Calculated properties

We ran MACE-MPA-0 (machine-learned potential) on Hf2SnSiO8 [I-4m2] and found that its volume is 12.3 Å³ per atom.